* KLi2P (space group R-3m): r2SCAN meta-GGA me* 0.29 m_0
* TiV5W2 (space group I4/mmm): DFT-LDA near-Fermi-level density of states (DOS, window half-width ≈ 0.2 eV) 1.452 states/eV per atom
* F6KRu (space group R-3): HISS (remark: without LO-TO splitting) highest Γ-point phonon frequency 705 cm^-1
* AlW (space group Fd-3m): DFT-LDA (remark: without LO-TO splitting) highest Γ-point phonon frequency 356 cm^-1
* AgBrI2K2 (space group Immm), on the lattice of K2NaI2Br: HSE12 calculated energy gap 3.61 eV
* 2Ha-Se2Ta, -0.8% uniaxial strain along [1-100]: rev-vdW-DF2 near-Fermi-level density of states (DOS, window half-width ≈ 0.2 eV) 0.833 states/eV per atom, strain energy 0.599 meV/atom, uniaxial stress σ (positive in tension) -1.073 GPa
* AlB2-type MnB2 (space group P6/mmm), +3.38% shear strain between [0001] and [11-20]: r2SCAN meta-GGA near-Fermi-level density of states (DOS, window half-width ≈ 0.4 eV) 0.145 states/eV per atom, highest Γ-point phonon frequency of the simulation cell 905.4 cm^-1, strain energy 3.575 meV/atom, shear stress σs 4.278 GPa
* C2La2Ni (space group I4/mmm): DFT (PBEsol) (remark: without LO-TO splitting) highest Γ-point phonon frequency 650 cm^-1
* D022 Pt3V (space group I4/mmm), -0.75% uniaxial strain along [110]: MEAM (force field) strain energy 0.712 meV/atom, uniaxial stress σ (positive in tension) -2.037 GPa
* B4PAsSb2 (space group I-42m): TM calculated smallest direct gap 0.696 eV
* GaLiMn2O4 (space group I-42m): HISS (remark: not the ground state) net magnetic moment μ 1.25 μB per atom
* PbS2Sn (space group P-3m1): HSE06 hybrid DFT volume per atom 26.0 Å³/atom
* CuIn4Ni3 (space group Im-3m): MACE-MPA-0 (machine-learned potential) longitudinal sound velocity vl (polycrystalline) 3.970 km s⁻¹, transverse sound velocity vt of the polycrystalline aggregate 1.724 km s⁻¹, Debye temperature from elastic wave velocities 230.3 K
* YZn3 (space group Pm-3m): HSE06 hybrid DFT frequency of the lowest Γ-point optical mode (negative values denote imaginary frequencies) 64.98 cm^-1
* K2PbSnSb2 (space group P3m1): DFT (PBEsol) enthalpy of formation -0.30 eV atom⁻¹
* Ba2O3Sr2 (space group Cmm2): DFT (PBEsol) enthalpy of formation -2.18 eV atom⁻¹
* Au3In (space group Pmmn), +0.75% biaxial strain in the (001) plane: DFT (PBEsol) near-Fermi-level density of states (DOS, window half-width ≈ 0.2 eV) 0.316 states/eV per atom, average in-plane normal stress (+ tensile, − compressive) 1.058 GPa
* In2Na2Se3Te (space group C2): B1WC calculated energy gap 2.26 eV
* CuMgPtTi (space group F-43m), on the lattice of MgTiPtPd: r2SCAN+SOC near-Fermi-level density of states (DOS, window half-width ≈ 0.2 eV) 0.750 states/eV per atom, mean Fermi speed 3.168 10⁵ m/s
* Ba2IO6Tl (space group R-3): MACE-MPA-0 (machine-learned potential) GH 10.30 GPa, Young's modulus E in the Hill approximation 29.47 GPa, Poisson's ratio (Hill) 0.431, longitudinal sound velocity vl (polycrystalline) 3.622 km s⁻¹, transverse sound velocity vt of the polycrystalline aggregate 1.265 km s⁻¹, Debye temperature from elastic wave velocities 163.0 K
* MgNi4Ti (space group F-43m), on the lattice of MgHfNi4: DFT (PBEsol) calculated energy gap 0.00 eV
* Co2GeLaSi (space group I4mm): r2SCAN meta-GGA near-Fermi-level density of states (DOS, window half-width ≈ 0.4 eV) 0.709 states/eV per atom, highest Γ-point phonon frequency of the simulation cell 379.9 cm^-1, energy relative to the composition-weighted average of LaCo2Ge2 and LaCo2Si2 in their I4/mmm forms -2.225 meV/atom
* Mg5NiO6 (space group C2/m): rigid-ion Morse (force field) incompressibility 172 GPa
* Cd2HgSe3 (space group Cc): GW (G₀W₀@r2SCAN) calculated energy gap 0.71 eV
* PdRh2Zn3 (space group P4/mmm), -0.5% biaxial strain in the (100) plane: r2SCAN meta-GGA frequency of the lowest Γ-point optical mode (negative values denote imaginary frequencies) 105.1 cm^-1
* BrCaCl5MgTl2 (space group P1): DFT (PBEsol) incompressibility 31 GPa
* BeHg2Se5Zn2 (space group I-4m2), +2.4% uniaxial strain along [100]: PET-OMAD-S+D3(BJ) (machine-learned potential) volume per atom 22.9 Å³/atom
* K2HfTeO6 (space group Fm-3m), +1.2% uniaxial strain along [001]: HSE06 hybrid DFT calculated smallest direct gap 4.290 eV
* HfO7Si2V (space group C2): DFT (PBEsol) (remark: without LO-TO splitting) highest Γ-point phonon frequency 1168 cm^-1
* RhPdAg4 (space group Pmmm): BLYP near-Fermi-level density of states (DOS, window half-width ≈ 0.2 eV) 0.530 states/eV per atom, spin polarization near the Fermi level -27.23 %, maximum atom-resolved spin moment 0.500 Bohr magnetons
* Ga3RhY2 (space group Cm): WC near-Fermi-level density of states (DOS, window half-width ≈ 0.2 eV) 0.594 states/eV per atom
* Ni4CuAgAl6 (space group C2/m): r2SCAN+rVV10 volume per atom 12.5 Å³/atom